Ca4N2Se (space group Fd-3m, no. 227) by r²SCAN+rVV10 → net magnetic moment 0.00 μB per atom
Sr4La3Ge13 (space group Cmcm, no. 63) by r2SCAN meta-GGA → net magnetic moment 0.00 μB per atom
Cs4CaIn2As4 (space group Pccm, no. 49) by r2SCAN meta-GGA → net magnetic moment 0.00 μB per atom
La4Os12Ir3As49 (space group R-3, no. 148) by r2SCAN meta-GGA → volume 18.7 Å³ per atom
ErBeAl (space group P6_3mc, no. 186) by r2SCAN meta-GGA → volume 18.4 Å³ per atom
H4TeO5 (space group C2/c, no. 15) by the study of doping limits (r²SCAN+rVV10, against HSE06's band edges) → p-type doping limit above the valence-band top 2.06 eV
TcGa31Sn7Sb16AsTe8 (space group Cm, no. 8) by r²SCAN+rVV10 → largest atomic moment 0.46 μB, magnetisation 0.00 T, lead of parallel spins over the best other order -6 meV per magnetic atom
BiSbO3(SeO4) (space group R-3) by r²SCAN+rVV10 → net magnetic moment 0.00 μB per atom